First-principles data

monoclinic ZrO$_{2}$($\bar{1}$11) hydroxylated to 4.5 bridged OH groups/nm², surface Zr atom (bonded to 6 O, and to Cl of the adsorbate; 1.6 Å below the adsorbate-free surface's top heavy atom; one of 2 alike) beside reacted Si(nPr)Cl3 (split into C3H7Cl2Si (on O and Zr) and Cl (on Zr)), coverage 0.75 per nm² | r2SCAN ΔSCF on r2SCAN+rVV10 geometries (remark: its lab check passed, but had no case like this; its calibration, in a metal, may not carry over; other products may be lower; less sure for a transition metal in a compound) | Zr 3d5/2 BE (vs. E$_{vac}$ of the adsorbate-free surface, one-point calibration to experiment) 186.20 eV